Calculations on the hydrogen–oxygen complex (H(i)–O(i)) in monoclinic HfO2 (net spin 1 μB at charge -2 and 0 μB at charge -3, in a metastable form at charge -2) with r²SCAN (remark: one charge is never the lowest (negative U); the pair isn't bound at some charges; the host also self-traps holes; such values missed their lab check) yield an emission FWHM at 0 K for hole capture in charge state -3 of 0.48 eV.